DFT results

Crystal  System  Method  Remark  Gibbs energy barrier at 25 °C (largest rise from the reactants or any minimum reached first) [kJ/mol]
reaction in which peracetic acid oxidizes the Si–Sn bond of the SiGeSn model cluster Si(OH)3–SnH3 in water  extra explicit H2O: 3, etchant: 1 M, path: alternative to the lowest found, mechanism: one-step oxidation  PBE0-D3(BJ)/SMD//B3LYP-D4  this method missed its lab check  94.8